According to dielectric-dependent PBE0, amorphous Si0.8Ti0.2O1.71N0.19 on GaSb (remark: a learned potential made the glass; this method failed its lab check) has a calculated insulator gap of 6.873 eV.